formula	symmetry	system	method	remark	result
cubic V₆MoGe	Pm-3, No. 200	-	GGA-PBEsol	-	volume 13.4 Å3/atom
trigonal NiCuSn₂	P-3m1, No. 164	Pb on the Sn site, 1 in 18	r²SCAN	-	lattice parameter along the a axis 4.027 angstrom; length of lattice vector c 5.071 angstrom; average of the 6 shortest interatomic distances from the doping site 2.700 angstrom; volume change per atom 0.586 %
tetragonal MnFe₃CoNi	P4mm, No. 99	-	PBEsol+DMFT	-	largest lasting magnetic moment of any d shell in the paramagnetic regime 1.713 Bohr magnetons; largest unscreened (instantaneous) d-shell local moment 2.346 Bohr magnetons; m*/m_band 2.531
monoclinic Fe₆Ga₂Al(100)	C2/m, No. 12	7.9 Å film	HSE06	doubtful: the cells may differ in a second way, such as a distortion that only some of them made, so their differences needn't come from the stated change	density of states within about 0.2 eV of the Fermi energy 0.302 states/eV per atom; spin polarization near EF -16.13 %
orthorhombic Ti₂MoAl₃(100)	Cmmm, No. 65	6.1 Å film	HSE06	-	density of states within about 0.2 eV of the Fermi energy 0.454 states/eV per atom
trigonal MgZn₇S₄Se₄	P3m1, No. 156	-	GGA-PBEsol	-	G_Hill 27.42 GPa; Young's modulus E in the Hill approximation 72.52 GPa; C11 107.8 GPa; C12 51.83 GPa
monoclinic Y₂Hf₂N₃(010)	C2/m, No. 12	5.0 Å film	GGA-PBEsol	-	surface energy 2.12 J/m^2
GaAl6Sb7	R3m	neutral Sb vacancy (site 6 of 7), 42-atom cell	GGA-PBEsol	-	computed energy gap between occupied and unoccupied states 0.000 eV
hexagonal Bi₂Ge₃O₉	P6₃/m, No. 176	-	r2SCAN+D3(BJ)	doubtful: it includes the strain energy of another functional's geometry	ΔHf -1.68 eV per atom
tetragonal Ba₄BiSe₂	I4₁/amd, No. 141	Y on the Ba site, 1 in 16	r²SCAN	-	lattice parameter along the a axis 10.60 angstrom; length of lattice vector c 10.38 angstrom; average of the 6 shortest interatomic distances from the doping site 3.292 angstrom; volume change per atom -2.249 %
tetragonal TiVO₄(110)	I4₁md, No. 109	11.4 Å film	LDA	-	work function φ 5.91 eV
orthorhombic Y₂Ni₃B₆(010)	Cmmm, No. 65	4.3 Å film	SevenNet-l3i5 (machine-learned potential)	-	surface energy 2.42 J/m^2
1T-niobium ditelluride	P-3m1, No. 164	Sn on the Te site, 5.56% Sn	HSE06+D3(BJ)	doubtful: the cells may differ in a second way, such as a distortion that only some of them made, so their differences needn't come from the stated change	density of states within about 0.4 eV of the Fermi energy 0.353 states/eV per atom
orthorhombic W₂RuCuAl₄	Pmm2, No. 25	neutral Cu vacancy, 32-atom cell, from the pure elements	HSE06	doubtful: it includes the strain energy of another functional's geometry	energy of formation 1.32 eV
orthorhombic GdPS	Pnma, No. 62	Br on the S site (site 2 of 2), 1 in 16	GGA-PBEsol	-	lattice parameter along the a axis 5.361 angstrom; cell parameter along the b axis 5.290 angstrom; length of lattice vector c 16.58 angstrom; average of the 5 shortest interatomic distances from the doping site 2.903 angstrom; volume change per atom 0.040 %
Ni₂AgSn	-	(100) thin film, about 9 Å thick ({0001} on the underlying hexagonal axes)	HSE06	-	work function φ 4.66 eV
tetragonal Y₃ScIr₄	P4/mmm, No. 123	-	vdW-DF2	-	computed bandgap 0.00 eV
hexagonal Zr₃IrGa₅	P-62m, No. 189	-	PET-OMat-S (machine-learned potential)	-	volume 17.7 Å3/atom
orthorhombic ScAuSnS₂Se(010)	Cmcm, No. 63	14.0 Å film	HSE06	-	computed bandgap 1.67 eV
BaZnIn3	I4mm	Al substituting for Zn, 1 in 5	r2SCAN+D3(BJ)	-	density of states within about 0.4 eV of the Fermi energy 0.316 states/eV per atom
tetragonal TiV₅Sn₂	P-4m2, No. 115	Ta on the Ti site, 1 in 4	GGA-PBEsol	-	density of states within about 0.4 eV of the Fermi energy 1.342 states/eV per atom
hexagonal V₄AlC₂P	P-6m2, No. 187	-	PBEsol+DMFT	-	computed bandgap 0.00 eV
rhombohedral SrIn₂P₂	R-3m, No. 166	Cd on the In site, 1 in 14	HSE06	doubtful	substitution energy E_sub 0.72 eV
trigonal Ru₂CoAl₃	P-3m1, No. 164	Ni on the Ru site, 1 in 12	r²SCAN	-	density of states within about 0.4 eV of the Fermi energy 0.567 states/eV per atom
orthorhombic YCuS₂(100)	Pnma, No. 62	19.9 Å film	GGA-PBEsol	-	VBM depth below vacuum 5.45 eV
monoclinic Nb₅V(010)	C2/m, No. 12	20.4 Å film	optB88-vdW	-	work function φ 4.84 eV
K2Po	Fm-3m	(111) surface, 4.8 Å film	GGA-PBEsol	-	computed Eg^dir 1.855 eV
tetragonal BaMgPt₂In	I-4m2, No. 119	-	HSE06	-	C33 121.2 GPa; C44 25.50 GPa; Hill-averaged Poisson ratio 0.359
rhombohedral LaY₄Al₂(10-11)	R-3m, No. 166	13.5 Å film	r²SCAN	-	average nearest-neighbour interatomic distance 3.129 angstrom; geometric slab thickness excluding atomic radii 11.78 angstrom; closest atom–atom distance 3.013 angstrom
tetragonal Co₈Au(001)	I4/mmm, No. 139	3.5 Å film	GGA-PBEsol	-	average nearest-neighbour interatomic distance 2.350 angstrom; geometric slab thickness excluding atomic radii 2.537 angstrom; closest atom–atom distance 2.317 angstrom
monoclinic Sn₆GeSi₅	Pm, No. 6	neutral Sn vacancy (site 2 of 6), 24-atom cell	r²SCAN	-	density of states within about 0.4 eV of the Fermi energy 0.204 states/eV per atom
trigonal ZrMoCN	P3, No. 143	Nb on the Zr site (3-fold site), 1 in 9	PET-OMat-S (machine-learned potential)	-	substitution energy E_sub 0.70 eV